Calculations on tetragonal Zn2PdAgTi8 [I4/mmm, #139] with SCAN+rVV10 yield a formation energy from the elements of -0.27 eV/atom.
Calculations on Lu_La in trigonal Al6Zn3La2 [P31m, #157] (1-in-6 replacement) with hybrid DFT (HSE06) yield a near-Fermi-level density of states (DOS, window half-width ≈ 0.4 eV) of 0.229 states/eV per atom.
Calculations on tetragonal Ni2PdWGe2 [P4mm, #99] with DFT (r2SCAN) yield a near-Fermi-level density of states (DOS, window half-width ≈ 0.4 eV) of 0.670 states/eV per atom.
With rVV10, we obtain for an isolated sheet of monoclinic Pt3HfS8 [C2/m, #12] (1 monolayer) a me* of 0.33 m_0.